DFT results

1. Ca2Al2O5 [Ima2], C substituting for Al (4-fold site), 1 in 8: DFT-r2SCAN total spin moment m_s of the cell 1 Bohr magnetons, maximum spin magnetic moment on a single atom 0.246 Bohr magnetons
2. TiAuGa2 [No. 123]: MS0 D(E) averaged from about 0.4 eV below to about 0.4 eV above E_F 0.450 states/eV per atom